Simulation summary

With HSE, we obtain for Cs3LaI6 (space group P42/m) an electronic contribution to the dielectric constant of 3.34, an index of refraction (n) of 1.83, a birefringence Δn of 0.012, a below-bandgap Fresnel reflectance of 0.086 and an αe of 50.2 Å³ per formula unit. Calculations on Pb2MnTeO6 (space group Fm-3m) with HSE yield an electronic contribution to the dielectric constant of 5.34, an index of refraction (n) of 2.31, a birefringence Δn of 0.000, a below-bandgap Fresnel reflectance of 0.157 and an αe of 18.8 Å³ per formula unit.